{"formula": "monolayer MoS2 with 5.7 O per nm² added", "case": "recoil ejection of SO3 from the surface, kick along the outward normal to the group SO3 as a whole with ligands that it shared with its neighbours, which has 1 S-Mo, 1 S-O and 1 O-Mo bonds to the surface and whose S lies 1.18 Å below the highest atom, 1.40 nm² cell at 0 K", "xc": "DFT (r2SCAN)", "length of its S-Mo bond to the surface (before the kick) [Å]": 2.77, "length of its S-O bond to the surface (before the kick) [Å]": 1.56, "length of its O-Mo bond to the surface (before the kick) [Å]": 2.03, "mean S-O bond length within the group (before the kick) [Å]": 1.47, "total Bader charge of the group (before the kick) [e]": 0.03, "Bader charge of the kicked S (before the kick) [e]": 3.91}